{"formula": "amorphous SiO2 with 4.1 OH per nm²", "case": "reaction Ru(PhEt)(Et-chd) → Ru(PhEt)* + Et-chd (Ru(PhEt)(Et-chd) = (1-ethyl-1,4-cyclohexadiene)(ethylbenzene)ruthenium) at a full inhibitor layer of acetic acid (bound by AcOH + OH* → C2H3O2* + H2O; 3.4 per nm²), less one molecule per cell,, 1.45 nm² cell, gas at 10 Pa", "xc": "transition-state theory on HSE06-D3(BJ)//r²SCAN+rVV10", "remark": "not checked against measurements; crowded by its periodic images; from a constrained structure, not a true saddle; one patch of a glass that a learned potential made; the constraint may raise the top; the separated products may be too high; the slab has a lower form; the true top may be higher; with estimated vibrations", "log10 of the net rate per site in s⁻¹, ignoring competing reactions (150 °C)": -24.1, "log10 of the net rate per site in s⁻¹, ignoring competing reactions (250 °C)": -19.9, "log10 of the net rate per site in s⁻¹, ignoring competing reactions (350 °C)": -17.0}
{"formula": "(0001) surface of β-Si₃N₄ with 6.0 OH and 6.0 NH groups per square nanometre", "case": "reaction O-H* + Mo(NtBu)2(NMe2)2 → O-Mo(NtBu)2(NMe2)* + HNMe2 (Mo(NtBu)2(NMe2)2 = bis(tert-butylimido)bis(dimethylamido)molybdenum), 1.50 nm² cell, gas at 10 Pa", "xc": "transition-state theory on optB88-vdW//r²SCAN+rVV10", "remark": "r2SCAN+rVV10 missed its lab check on sticking probabilities; a lower path may exist; the saddle may be that of another motion; the slab has a lower form", "log10 of the net rate per site in s⁻¹, ignoring competing reactions (150 °C)": 4.2, "log10 of the net rate per site in s⁻¹, ignoring competing reactions (250 °C)": 4.1, "log10 of the net rate per site in s⁻¹, ignoring competing reactions (350 °C)": 4.0, "log10 of the net rate per site in s⁻¹, ignoring competing reactions (450 °C)": 3.4}